WCoSi4 (P4/mmm, tetragonal) by PBEsol → density of states within about 0.2 eV of the Fermi level 0.292 states/eV per atom